Simulation summary

| Formula | Case | Method | Remark | Transition-state energy relative to the separately adsorbed products [eV] |
|---|---|---|---|---|
| the reaction H2* + F* → HF* + H* on Ru(0001) precovered with 11.8 F per nm² | 1.02 nm² cell | optB88-vdW//rev-vdW-DF2 | the same calculation in rev-vdW-DF2 missed its lab check on clean surfaces' barriers; an adsorbed state may be short-lived | 1.79 |